Computed values

CoTiSi [Pnma, #62], +1% uniaxial strain along [100] by DFT-PBEsol → volume 13 Å³/atom
nickel germanate [Fd$\bar{3}$m, #227], -1.5% uniaxial strain along [110] by hybrid DFT (HSE06) → volume 10 Å³/atom
Ti$_{2}$CSi [P6$_{3}$/mmc, #194] by DFT-PBEsol → volume 13 Å³/atom
PdIrCo$_{2}$ [P2$_{1}$/m, #11] by DFT-PBEsol → volume 13 Å³/atom